DFT results

* ScPaS4 (space group C2/m): HSE06 calculated band-gap energy 2.4 eV
* Zr4Ni (space group P-1): r²SCAN mean Zr Bader volume 20.6 Å³, mean Ni Bader volume 20.2 Å³
* LiBaMnS3 (space group P21/m): HSE06 calculated E_g (direct) 1.29 eV
* monoclinic Ba2Pb3O8 (space group C2/m): r²SCAN bandgap pressure coefficient α_P 32.7 meV/GPa, calculated band-gap deformation potential dE_g/d ln V -2.80 eV, calculated rate of change of the minimum vertical gap with the natural logarithm of volume -3.53 eV, B 85.6 GPa
* rhombohedral Au4AlP10 (space group R3m): r²SCAN absorptive part of the interband relative permittivity at 3 eV 14, absorptive part of the interband relative permittivity at 5 eV 12
* orthorhombic LaTiSe3 (space group Pnma): r²SCAN absolute value of eQV_zz/h at the titanium nucleus 26.0 MHz, highest Ti NQR frequency 5.57 MHz
* tetragonal Ba2SrMgO (space group P4/mmm): r2SCAN+rVV10 cell volume per atom 33 Å³ per atom
* trigonal CsNaSnI6 (space group P312): r2SCAN+rVV10 cell volume per atom 49 Å³ per atom
* orthorhombic AgBiZnO4 (space group Imma): r²SCAN Ag-site V_zz 2.16 ×10²¹ V/m², EFG asymmetry parameter η at the Ag site 0.83, Bi-site V_zz -32.0 ×10²¹ V/m², EFG asymmetry parameter η at the Bi site 0.90, absolute value of eQV_zz/h at the bismuth nucleus 326 MHz, highest Bi NQR frequency 50.6 MHz
* Ca2PtO4 (space group Pbam): r²SCAN C11 205 GPa, C12 105 GPa, C13 59.2 GPa, C22 184 GPa, C23 87.9 GPa, C33 308 GPa
* C12H14ClN5O4 (space group P-1): HSE06 calculated band-gap energy 3.8 eV
* Hg4Br (space group C2/m): r2SCAN+rVV10 ΔE_f -0.2 eV/atom